| Crystal | System | Method | Remark | Length of the new Cl-Ge bond in the product [Å] | Length of the new Si-Ge bond in the product [Å] |
|---|---|---|---|---|---|
| otherwise clean 2×1-reconstructed Ge(001) under an in-plane strain of −1.5% | reaction SiH2Cl* → SiH2* + Cl* (decomposition of an adsorbed fragment; the group's Cl moves to a surface Ge atom that is three or more bonds from its site, and its Si atom bonds to a surface Ge atom that is two bonds from its site) at the two atoms of one dimer (Ge-SiH2Cl and Ge-Cl), cell cross-section 2.48 nm² parallel to the surface | r2SCAN+rVV10 | a state with two lone dangling bonds may have a lower, spin-polarized form; the reference surface relaxed to a lower form | 2.20 | 2.45 |